Calculated properties

Formula	System	Method	Remark	Integrated IR absorption intensity per cell, polarised along the surface normal [km/mol]
(101)-oriented alpha-cristobalite SiO₂ with 4.9 Q3 Si-OH surface sites per nm²	band of the bend of OH bonded to Si (mixed with the Si-O stretch of OH bonded to Si; motion of the slab's own bonds; the higher in wavenumber of 2 such; one mode per cell) at the reacting site after the step O-HfCl3* + H2O2 → O-HfCl2(OOH)* + HCl (earlier: HfCl4 binds at O-H and loses Cl as HCl), 1.6 nm² per periodic cell	r2SCAN+rVV10	not checked against measurements; the product may have lower forms	3.2